{"compound": "gaseous In(O2CH)3", "system": "name: tris(formato)indium", "method": "B2GP-PLYP-D3(BJ)//ωB97X-D3(BJ)", "remark": "not checked against measurements", "IE_v [eV]": 11.20, "adiabatic IP (cation undergoes rearrangement) [eV]": 10.36, "adiabatic electron affinity EA_ad [eV]": 1.31, "anion VDE [eV]": 3.36}
{"compound": "gaseous InMe3(PMe3)", "system": "name: trimethyl(trimethylphosphine)indium", "method": "PBE0-D3(BJ)//ωB97X-D3(BJ)", "remark": "not checked against measurements", "IE_v [eV]": 7.95, "adiabatic IE [eV]": 7.02}
{"compound": "gaseous IrCl3", "system": "name: iridium trichloride", "method": "PBE0-D3(BJ)//ωB97X-D3(BJ)", "remark": "not checked against measurements", "IE_v [eV]": 9.67, "EA (vertical) [eV]": 3.09}
{"compound": "gaseous SiCl2(py)", "system": "name: dichloro(pyridine)silicon", "method": "ωB97M-V//ωB97X-D3(BJ)", "remark": "not checked against measurements", "IE_v [eV]": 8.08, "adiabatic IE [eV]": 7.26, "EA (vertical) [eV]": 0.71, "adiabatic electron affinity EA_ad [eV]": 1.23, "anion VDE [eV]": 1.58}
{"compound": "gaseous SiH3(CH2SiMe3)", "system": "name: (trimethylsilylmethyl)silane", "method": "ωB97M-V//ωB97X-D3(BJ)", "remark": "not checked against measurements", "IE_v [eV]": 10.17, "adiabatic IE [eV]": 9.21}
{"compound": "gaseous TaMeCl2", "system": "name: dichloro(methyl)tantalum", "method": "PBE0-D3(BJ)//ωB97X-D3(BJ)", "remark": "not checked against measurements; a ground state's spin is unsure", "IE_v [eV]": 7.48, "adiabatic IE [eV]": 7.10, "EA (vertical) [eV]": 0.87, "adiabatic electron affinity EA_ad [eV]": 0.97, "anion VDE [eV]": 1.18}
{"compound": "gaseous Mg(OEt)2", "system": "name: diethoxomagnesium", "method": "r2SCAN-D4//ωB97X-D3(BJ)", "remark": "not checked against measurements", "IE_v [eV]": 8.35, "adiabatic IE [eV]": 8.37, "adiabatic electron affinity EA_ad [eV]": 0.56, "anion VDE [eV]": 1.37}
{"compound": "gaseous TeCl(NHMe)", "system": "name: chloro(methylamido)tellurium", "method": "CCSD(T)//ωB97X-D3(BJ)", "remark": "not checked against measurements", "IE_v [eV]": 8.45, "adiabatic IE [eV]": 8.15, "EA (vertical) [eV]": 0.13, "adiabatic electron affinity EA_ad [eV]": 1.41, "anion VDE [eV]": 2.90}
{"compound": "gaseous SeH(NEtMe)", "system": "name: (ethylmethylamido)hydridoselenium", "method": "B2GP-PLYP-D3(BJ)//ωB97X-D3(BJ)", "remark": "not checked against measurements", "IE_v [eV]": 8.84, "adiabatic electron affinity (anion is a weakly bound complex of fragments) [eV]": 0.42, "VDE of the anion (dissociated into weakly bound fragments) [eV]": 2.46}
{"compound": "gaseous Ta(OMe)2", "system": "name: dimethoxotantalum", "method": "r2SCAN-D4//ωB97X-D3(BJ)", "remark": "not checked against measurements; a ground state's spin is unsure", "IE_v [eV]": 6.66, "adiabatic IE [eV]": 6.44, "EA (vertical) [eV]": 0.13, "adiabatic electron affinity EA_ad [eV]": 0.21, "anion VDE [eV]": 0.26}
{"compound": "gaseous Sc(NCO)3", "system": "name: tris(isocyanato)scandium", "method": "ωB97M-V//ωB97X-D3(BJ)", "remark": "not checked against measurements", "IE_v [eV]": 10.86, "adiabatic IE [eV]": 10.41, "EA (vertical) [eV]": 1.55, "adiabatic electron affinity EA_ad [eV]": 1.96, "anion VDE [eV]": 2.38}
{"compound": "gaseous Mo(iPrCp)H", "system": "name: hydrido(isopropylcyclopentadienyl)molybdenum", "method": "ωB97M-V//ωB97X-D3(BJ)", "remark": "not checked against measurements; a ground state's spin is unsure", "IE_v [eV]": 6.41, "adiabatic IE [eV]": 6.06, "EA (vertical) [eV]": 0.53, "adiabatic electron affinity EA_ad [eV]": 0.83, "anion VDE [eV]": 1.02}
{"compound": "gaseous MoHCl", "system": "name: chlorohydridomolybdenum", "method": "CCSD(T)//ωB97X-D3(BJ)", "remark": "not checked against measurements", "IE_v [eV]": 8.67, "adiabatic IP (cation undergoes rearrangement) [eV]": 8.09, "EA (vertical) [eV]": 1.13, "adiabatic electron affinity EA_ad [eV]": 1.86, "anion VDE [eV]": 2.62}
{"compound": "gaseous MnBr(CO)4", "system": "name: bromotetracarbonylmanganese", "method": "B2GP-PLYP-D3(BJ)//ωB97X-D3(BJ)", "remark": "not checked against measurements; the double hybrid and the other functionals disagree", "IE_v [eV]": 9.60}
{"compound": "gaseous Ru(CO)2(PF3)", "system": "name: dicarbonyl(trifluorophosphine)ruthenium", "method": "r2SCAN-D4//ωB97X-D3(BJ)", "remark": "not checked against measurements", "IE_v [eV]": 8.14, "adiabatic IE [eV]": 7.51, "EA (vertical) [eV]": 1.72, "adiabatic electron affinity EA_ad [eV]": 2.19, "anion VDE [eV]": 2.58}
{"compound": "gaseous Ta(OMe)3", "system": "name: trimethoxotantalum", "method": "r2SCAN-D4//ωB97X-D3(BJ)", "remark": "not checked against measurements", "IE_v [eV]": 5.58, "adiabatic IE [eV]": 5.50}
{"compound": "gaseous SiCpCl", "system": "name: chloro(cyclopentadienyl)silicon", "method": "PBE0-D3(BJ)//ωB97X-D3(BJ)", "remark": "not checked against measurements", "IE_v [eV]": 8.82, "adiabatic IE [eV]": 7.92, "adiabatic electron affinity (anion optimises to a rearranged structure) [eV]": 0.56, "anion vertical detachment energy (after anion rearrangement) [eV]": 1.38}
{"compound": "gaseous InF3", "system": "name: indium trifluoride", "method": "PBE0-D3(BJ)//ωB97X-D3(BJ)", "remark": "not checked against measurements", "IE_v [eV]": 13.53, "adiabatic IE [eV]": 12.76, "EA (vertical) [eV]": 1.50, "adiabatic electron affinity EA_ad [eV]": 2.50, "anion VDE [eV]": 3.57}
{"compound": "gaseous AlHFCl", "system": "name: chlorofluorohydridoaluminium", "method": "r2SCAN-D4//ωB97X-D3(BJ)", "remark": "this method's mean absolute error is over its lab check's limit", "IE_v [eV]": 11.78}
{"compound": "gaseous GeCl2(OiPr)", "system": "name: dichloro(isopropoxo)germanium", "method": "r2SCAN-D4//ωB97X-D3(BJ)", "remark": "not checked against measurements", "IE_v [eV]": 8.80, "EA (vertical) [eV]": 2.27, "adiabatic electron affinity EA_ad [eV]": 3.37, "anion VDE [eV]": 4.14}
{"compound": "gaseous CH2(SiH3)2", "system": "name: 1,3-disilapropane", "method": "CCSD(T)//ωB97X-D3(BJ)", "IE_v [eV]": 11.07, "adiabatic IE [eV]": 10.03}
{"compound": "gaseous WH5", "system": "name: tungsten pentahydride", "method": "ωB97M-V//ωB97X-D3(BJ)", "remark": "not checked against measurements", "IE_v [eV]": 8.73, "adiabatic IP (cation undergoes rearrangement) [eV]": 8.51, "EA (vertical) [eV]": 0.96, "adiabatic electron affinity EA_ad [eV]": 1.49, "anion VDE [eV]": 2.67}
{"compound": "gaseous GeH2(SMe2)", "system": "name: (dimethyl sulfide)dihydridogermanium", "method": "B2GP-PLYP-D3(BJ)//ωB97X-D3(BJ)", "remark": "not checked against measurements", "IE_v [eV]": 7.82, "adiabatic IE [eV]": 7.14, "adiabatic electron affinity (anion is a weakly bound complex of fragments) [eV]": 0.28, "VDE of the anion (dissociated into weakly bound fragments) [eV]": 1.31}
{"compound": "gaseous Ga(NEt2)2", "system": "name: bis(diethylamido)gallium", "method": "ωB97M-V//ωB97X-D3(BJ)", "remark": "not checked against measurements", "IE_v [eV]": 6.80, "adiabatic IE [eV]": 5.58, "EA (vertical) [eV]": 0.97, "adiabatic electron affinity EA_ad [eV]": 1.65, "anion VDE [eV]": 2.00}